Calculations on Al1 F6 Fr2 Na1 [R-3m, No. 166] with r2SCAN + spin-orbit coupling yield a SOC-induced valence-band spin splitting of 0.00 meV, a linear-in-k valence-band spin-splitting parameter of 0.00 eV Å, a spin splitting of the conduction band of 0.00 meV and a conduction-band spin-splitting coefficient α of 0.00 eV Å. Calculations on kovdorskite (Mg2(PO4)(OH)·3H2O) with r2SCAN + spin-orbit coupling yield a SOC-induced valence-band spin splitting of 0.00 meV, a linear-in-k valence-band spin-splitting parameter of 0.00 eV Å, a spin splitting of the conduction band of 0.00 meV and a conduction-band spin-splitting coefficient α of 0.00 eV Å. With r2SCAN + spin-orbit coupling, we obtain for P1 S2 Sc1 Se2 [P-1, No. 2] a SOC-induced valence-band spin splitting of 0.00 meV, a linear-in-k valence-band spin-splitting parameter of 0.00 eV Å, a spin splitting of the conduction band of 0.00 meV and a conduction-band spin-splitting coefficient α of 0.00 eV Å. Calculations on TlCdBr2F [P21/m] with r2SCAN + spin-orbit coupling yield a SOC-induced valence-band spin splitting of 0.00 meV, a linear-in-k valence-band spin-splitting parameter of 0.00 eV Å, a spin splitting of the conduction band of 0.00 meV and a conduction-band spin-splitting coefficient α of 0.00 eV Å. With r2SCAN + spin-orbit coupling, we obtain for Cs2 F2 I1 Tl1 [P4/mmm, No. 123] a SOC-induced valence-band spin splitting of 0.00 meV, a linear-in-k valence-band spin-splitting parameter of 0.00 eV Å, a spin splitting of the conduction band of 0.00 meV and a conduction-band spin-splitting coefficient α of 0.00 eV Å. Calculations on C14H14N4S4 [C2/c, No. 15] with r2SCAN + spin-orbit coupling yield a SOC-induced valence-band spin splitting of 0.00 meV, a linear-in-k valence-band spin-splitting parameter of 0.00 eV Å, a spin splitting of the conduction band of 0.00 meV and a conduction-band spin-splitting coefficient α of 0.00 eV Å. Calculations on K2 Nb1 O6 Ta1 [P4mm, No. 99] with r2SCAN + spin-orbit coupling yield a SOC-induced valence-band spin splitting of 0.00 meV and a spin splitting of the conduction band of 0.00 meV. With r2SCAN + spin-orbit coupling, we obtain for arsenopyrite-type IrN2 a SOC-induced valence-band spin splitting of 0.00 meV, a linear-in-k valence-band spin-splitting parameter of 0.00 eV Å, a spin splitting of the conduction band of 0.00 meV and a conduction-band spin-splitting coefficient α of 0.00 eV Å. Calculations on Ag6 S2 Te1 [C2/c, No. 15] with r2SCAN + spin-orbit coupling yield a SOC-induced valence-band spin splitting of 0.00 meV, a linear-in-k valence-band spin-splitting parameter of 0.00 eV Å, a spin splitting of the conduction band of 0.00 meV and a conduction-band spin-splitting coefficient α of 0.00 eV Å. With r2SCAN + spin-orbit coupling, we obtain for Al1 C2 O6 Tl1 [R-3, No. 148] a SOC-induced valence-band spin splitting of 0.00 meV, a linear-in-k valence-band spin-splitting parameter of 0.00 eV Å, a spin splitting of the conduction band of 0.00 meV and a conduction-band spin-splitting coefficient α of 0.00 eV Å. Calculations on Al2Si2O7 [C2/c] with r2SCAN + spin-orbit coupling yield a SOC-induced valence-band spin splitting of 0.00 meV, a linear-in-k valence-band spin-splitting parameter of 0.00 eV Å, a spin splitting of the conduction band of 0.00 meV and a conduction-band spin-splitting coefficient α of 0.00 eV Å. With r2SCAN + spin-orbit coupling, we obtain for At2 Ge1 La2 [P-3m1, No. 164] a SOC-induced valence-band spin splitting of 0.00 meV, a linear-in-k valence-band spin-splitting parameter of 0.00 eV Å, a spin splitting of the conduction band of 0.00 meV and a conduction-band spin-splitting coefficient α of 0.00 eV Å. Calculations on Ca3 S4 Sb2 Te2 [R-3m, No. 166] with r2SCAN + spin-orbit coupling yield a SOC-induced valence-band spin splitting of 0.00 meV, a linear-in-k valence-band spin-splitting parameter of 0.00 eV Å, a spin splitting of the conduction band of 0.00 meV and a conduction-band spin-splitting coefficient α of 0.00 eV Å. Calculations on Rb2AgHCl6 [P21/c] with r2SCAN + spin-orbit coupling yield a SOC-induced valence-band spin splitting of 0.00 meV, a linear-in-k valence-band spin-splitting parameter of 0.00 eV Å, a spin splitting of the conduction band of 0.00 meV and a conduction-band spin-splitting coefficient α of 0.00 eV Å. Calculations on β-CsBiS2 with r2SCAN + spin-orbit coupling yield a SOC-induced valence-band spin splitting of 0.00 meV, a linear-in-k valence-band spin-splitting parameter of 0.00 eV Å, a spin splitting of the conduction band of 0.00 meV and a conduction-band spin-splitting coefficient α of 0.00 eV Å. Calculations on C14H28N12O10 [P-1] with r2SCAN + spin-orbit coupling yield a SOC-induced valence-band spin splitting of 0.00 meV, a linear-in-k valence-band spin-splitting parameter of 0.00 eV Å, a spin splitting of the conduction band of 0.00 meV and a conduction-band spin-splitting coefficient α of 0.00 eV Å. Calculations on C6H6AgClN4O4 [P-1, No. 2] with r2SCAN + spin-orbit coupling yield a SOC-induced valence-band spin splitting of 0.00 meV, a linear-in-k valence-band spin-splitting parameter of 0.00 eV Å, a spin splitting of the conduction band of 0.00 meV and a conduction-band spin-splitting coefficient α of 0.00 eV Å. With r2SCAN + spin-orbit coupling, we obtain for Cs4 Ga2 S5 [P-1, No. 2] a SOC-induced valence-band spin splitting of 0.00 meV, a linear-in-k valence-band spin-splitting parameter of 0.00 eV Å, a spin splitting of the conduction band of 0.00 meV and a conduction-band spin-splitting coefficient α of 0.00 eV Å. Calculations on C14H10CdN6Zn [Cccm] with r2SCAN + spin-orbit coupling yield a SOC-induced valence-band spin splitting of 0.00 meV, a linear-in-k valence-band spin-splitting parameter of 0.00 eV Å, a spin splitting of the conduction band of 0.00 meV and a conduction-band spin-splitting coefficient α of 0.00 eV Å. With r2SCAN + spin-orbit coupling, we obtain for Cs2 Se4 Si1 Zn1 [Fddd, No. 70] a SOC-induced valence-band spin splitting of 0.00 meV, a linear-in-k valence-band spin-splitting parameter of 0.00 eV Å, a spin splitting of the conduction band of 0.00 meV and a conduction-band spin-splitting coefficient α of 0.00 eV Å. Calculations on Te3 Tl2 [Cc, No. 9] with r2SCAN + spin-orbit coupling yield a SOC-induced valence-band spin splitting of 170 meV and a spin splitting of the conduction band of 120 meV. Calculations on Cl8 Pb1 Tl6 [R-3, No. 148] with r2SCAN + spin-orbit coupling yield a SOC-induced valence-band spin splitting of 0.00 meV, a linear-in-k valence-band spin-splitting parameter of 0.00 eV Å, a spin splitting of the conduction band of 0.00 meV and a conduction-band spin-splitting coefficient α of 0.00 eV Å. With r2SCAN + spin-orbit coupling, we obtain for ZnP2N4 [R-3] a SOC-induced valence-band spin splitting of 0.00 meV, a linear-in-k valence-band spin-splitting parameter of 0.00 eV Å, a spin splitting of the conduction band of 0.00 meV and a conduction-band spin-splitting coefficient α of 0.00 eV Å. Calculations on Na2Cd(SO4)2 [C2/c] with r2SCAN + spin-orbit coupling yield a SOC-induced valence-band spin splitting of 0.00 meV, a linear-in-k valence-band spin-splitting parameter of 0.00 eV Å, a spin splitting of the conduction band of 0.00 meV and a conduction-band spin-splitting coefficient α of 0.00 eV Å.